At the r2SCAN+rVV10 level, AlMe3 adsorbed on bare Si(100), with buckled dimers (p(2×2)) (coverage 0.85 per nm², reacted: split into AlC2H6 (on Si) and CH3 (on Si), 1 Al-C bond opened) (remark: this method missed its lab check) shows a reactive adsorption energy (against half a free Al2Me6 molecule) of -2.28 eV.

According to ωB97M-V//r2SCAN+rVV10, AlMe2Cl adsorbed on bare β-Si3N4(10-10) (coverage 0.76 per nm², reacted: split into AlCH3 (on N), CH3 (on Si) and Cl (on Si), 1 Al-C and 1 Al-Cl bonds opened) (remark: not checked against measurements) has a reactive adsorption energy (against half a free [AlMe2Cl]2 molecule) of -6.89 eV.